According to r2SCAN, Si5GeN8 (Cc) (remark: doubtful) has a formation energy of -1.14 eV/atom.